Formula, System, Method, Remark, Result
T-phase (P42/nmc) HfO2 (001) film with 8 layers of metal ions and vacuum on both sides, "indexed on a 3.6 × 3.6 × 5.2 Å cell, with 2 H2O taken up on each face per 25 Å² cell", r2SCAN+rVV10, not checked against measurements; it may have no barrier to the lower form; sensitive to the arrangement of H; only metastable; the k-mesh can miss a band edge, "electron affinity (from the bulk band edge, mean of both faces) 1.59 eV"
unsupported 8-cation-layer (101) slab cleaved from ferroelectric o-Hf0.5Zr0.5O2 (Pca21), "polar axis c, Hf and Zr in alternate planes, with 5 H2O taken up on each face per 37 Å² cell", one-shot HSE06 on r2SCAN+rVV10 orbitals and geometries, not checked against measurements; some molecules are loosely bound and turn easily; sensitive to the arrangement of H; the k-mesh can miss a band edge, "electron affinity (from the bulk band edge, polarization's positive face) -0.35 eV; electron affinity (from the bulk band edge, polarization's negative face) 3.37 eV"
unsupported 8-cation-layer (101) slab cleaved from ferroelectric o-ZrO2 (Pca21), "polar axis c, with 1 × (NH2⁻ added on the positive face and H⁺ added on the negative face) per 37 Å² cell", one-shot HSE06 on r2SCAN+rVV10 orbitals and geometries, not checked against measurements; sensitive to the arrangement of H; the k-mesh can miss a band edge, "electron affinity (from the bulk band edge, polarization's positive face) 1.49 eV; electron affinity (from the bulk band edge, polarization's negative face) 1.31 eV"
free-standing slab model of the anatase (I41/amd) TiO2 (110) surface containing 6 cation layers, bare, one-shot HSE06 on r2SCAN+rVV10 orbitals and geometries, not checked against measurements; one-shot gaps come out too wide in this compound; the k-mesh can miss a band edge, "electron affinity (from the bulk band edge, mean of both faces) 3.81 eV"